## BeCd2S3 in I-4m2
revPBE0 results
calculated lowest direct band-gap energy E_dir: 3.495 eV

## ZnSiPSb in I2₁2₁2₁, No. 24
DFT (r2SCAN) results
V/N: 22.9 Å3/atom

## BaC₂ in C2/c, No. 15
DD-RSH-CAM results
calculated band gap: 4.82 eV

## Co₄Sb₃AsS₄ in P1, No. 1
optB88-vdW+U results
conduction-band effective mass: 1.91 m_0

## Mg₃Cu₃S₄Te₂ in P3m1, No. 156
DFT (PBEsol) results
remark: without LO-TO splitting
highest optical phonon frequency at Γ: 400 1/cm

## In5N4P in R3m, at 5 GPa
WC results
V/N: 16.9 Å3/atom

## Rh₂CdIn₃ in Fmmm, No. 69
MACE-MPA-0 (machine-learned potential) results
formation energy per atom: -0.33 eV per atom

## V3Mo3Ni2 in R32
hybrid DFT (HSE06) results
V/N: 13.4 Å3/atom

## Sn₇Ge₃PbSi in P3m1, No. 156
HSE12 results
density of states within about 0.4 eV of the Fermi energy: 0.035 states/eV per atom

## BaSr3SSe3 in Pmmm
DFT (r2SCAN) results
static dielectric constant κ: 11.5

## HfPtTi₂S₈ in P3m1, No. 156
LC-ωPBE results
calculated lowest direct band-gap energy E_dir: 5.515 eV

## TlSb₂O₄Br in P4/mmm, No. 123
DFT-LDA results
formation energy per atom: -1.34 eV per atom

## ZrSnBr₈ in P2, No. 3
r2SCAN+D3(BJ)-ATM results
V/N: 32.8 Å3/atom

## Ca₂YLuCo₄Ge₄ in C2/m, No. 12
N12 results
calculated band gap: 0.00 eV

## BaSrCd₄N₄ in C2/m, No. 12
PET-OMAD-S (machine-learned potential) results
V/N: 16.9 Å3/atom

## LiSnGaF₆ in P312, No. 149
DFT (PBEsol) results
static dielectric constant κ: 17.4